Calculated properties

compound	symmetry	system	functional	remark	result	measured
VPd3Cu2	-	(101) film, about 13 Å thick ({301} on the underlying tetragonal axes), with Zn for the outermost Cu	DFT (PBEsol)	-	average nearest-neighbour interatomic distance 2.555 Å; distance between the outermost atomic planes 12.25 Å; distance from a substituted site to the nearest host atom in the film 2.515 Å	-
Ba$_3$Zn$_2$P$_4$ (barium zinc phosphide)	No. 12	-	r2SCAN meta-GGA	-	formation energy per atom -1.0 eV per atom	-
LaRhP	I41md	-	r2SCAN meta-GGA	-	lattice constant a 4.144 Å; c-axis length 14.36 Å; ρ$_{calc}$ 7.346 g/cc; average nearest-neighbour interatomic distance 2.633 Å; shortest interatomic distance d$_{min}$ 2.390 Å	a = 4.185 Å
Y$_3$C (yttrium carbide)	No. 71	(010) facet, 7.4 Å film	PET-OMat-S (machine-learned potential)	-	surface formation energy 0.6 J m⁻²	-
Hf6FeGe2	P31m	neutral Fe-on-Ge antisite, 27-atom cell, from the pure elements	DFT-LDA	doubtful: it includes the strain energy of another functional's geometry	defect formation enthalpy ΔH$_f$ 2.2 eV	-
Ni$_2$H (nickel hydride)	No. 164	neutral C interstitial ($\mathrm{C_{i}}$), 27-atom cell	DFT-LDA	-	D(E) averaged from about 0.4 eV below to about 0.4 eV above E$_F$ 1.023 states/eV per atom; total spin magnetic moment of the cell 0.000 μB; largest local spin magnetic moment μ$_{spin}$ 0.000 μB	-
FeSi-type RuSi	P213	Li substituting for Si, 1 in 16	DFT (PBEsol)	doubtful	substitutional energy 1.7 eV	-
Ti2FeCoSb2	R3m	neutral Sb vacancy (next to 1 Co and 3 Fe), 24-atom cell	DFT-LDA	doubtful	spin polarisation in the vicinity of the Fermi level -39.74 %; total spin magnetic moment of the cell 3.096 μB; largest local spin magnetic moment μ$_{spin}$ 1.802 μB	-
YZr$_4$N$_4$ (yttrium zirconium nitride)	No. 87	-	r2SCAN meta-GGA	-	cell volume per atom 14 Å3/atom	-
CdBeGe$_2$As$_4$	No. 82	-	WC	doubtful: it includes the strain energy of another functional's geometry	formation energy per atom -0.1 eV per atom	-
intermetallic FePtPdNi	No. 119	(100) facet, 3.8 Å film	HSE06 hybrid DFT	-	D(E) averaged from about 0.2 eV below to about 0.2 eV above E$_F$ 0.360 states/eV per atom; spin polarisation in the vicinity of the Fermi level -29.86 %; largest local spin magnetic moment μ$_{spin}$ 3.681 μB	-
ZrSn$_3$Se$_8$ (zirconium tin selenide)	No. 10	-	DFT-LDA	-	D(E) averaged from about 0.4 eV below to about 0.4 eV above E$_F$ 0.301 states/eV per atom	-
Ba$_3$Mg$_2$Cu$_2$Sb$_4$ (barium magnesium copper antimonide)	No. 164	neutral Cu vacancy (VCu), 44-atom cell, from the pure elements	r²SCAN+D3(BJ)	-	defect formation enthalpy ΔH$_f$ 0.3 eV	-
W$_3$Cr$_2$N$_5$ (tungsten chromium nitride)	No. 187	neutral N vacancy (VN) (next to 6 W), 40-atom cell, from the pure elements	HSE06 hybrid DFT	doubtful: it includes the strain energy of another functional's geometry	defect formation enthalpy ΔH$_f$ -0.6 eV	-
Sr2ZnGa4Ge3	P-4m2	neutral Ga vacancy (site 3 of 3), 30-atom cell	r2SCAN meta-GGA	-	avg. 1NN radial relaxation around the defect (+ outward, − inward) -0.027 Å; maximum host-atom displacement Δr$_{max}$ 0.168 Å	-
LaPt6Ga4	P-6m2	Si substituting for Ga (9-fold site), 1 in 12	MACE-MPA-0 (machine-learned potential)	-	substitutional energy -0.5 eV	-
AuLaSTe	No. 57	neutral Au vacancy (VAu), 32-atom cell, from the pure elements	vdW-DF3-opt2	doubtful: it includes the strain energy of another functional's geometry	defect formation enthalpy ΔH$_f$ 0.5 eV	-
BaAg$_3$Te$_3$ (barium silver telluride)	No. 148	I substituting for Te (ITe), 1 in 12	HSE06 hybrid DFT	-	substitutional energy -1.3 eV	-
Ir2AuSi2	I4/mmm	(101) surface, 3.5 Å film	HISS+SOC	doubtful: it includes the strain energy of another functional's geometry	surface formation energy 2.0 J m⁻²	-
Zn$_2$GeSiN$_4$	No. 121	neutral Si antisite on the Ge site (SiGe), 40-atom cell, from the pure elements	SCAN	doubtful: it includes the strain energy of another functional's geometry	defect formation enthalpy ΔH$_f$ -2.4 eV	-
Zr$_2$TiNbN$_4$ (zirconium titanium niobium nitride)	No. 187	(11$\bar{2}$0) facet, 6.1 Å film	BEEF-vdW	-	D(E) averaged from about 0.2 eV below to about 0.2 eV above E$_F$ 0.464 states/eV per atom	-
CaTiN$_2$ (calcium titanium nitride)	No. 59	(100) facet, 5.4 Å film	HISS	-	calculated minimum direct energy gap 3.127 eV	-
CsGaS3	P21/c	Ge substituting for Ga, 1 in 8	r2SCAN meta-GGA	-	total spin magnetic moment of the cell 1 μB; largest local spin magnetic moment μ$_{spin}$ 0.189 μB	-
CsYMnBr$_6$ (cesium yttrium manganese bromide)	No. 149	-	EV93	-	largest local spin magnetic moment μ$_{spin}$ 4.476 μB	-